With r²SCAN, we obtain for a Ga atom (bonded to 5 O; 3.55 Å from the defect) at interstitial H (charge +1; as a hydroxyl; nearest metals Zn at 2.4 Å, Zn at 2.5 Å, Zn at 2.6 Å, Ga at 2.6 Å and In at 2.6 Å) in melt-quenched amorphous InGaZnO4 (quench rate 270 K/ps) (remark: such values missed their lab check; a learned potential made the glass) a ⁷¹Ga quadrupolar coupling constant C_Q of -12.5 MHz and an asymmetry η_Q of the quadrupole coupling tensor of 0.84.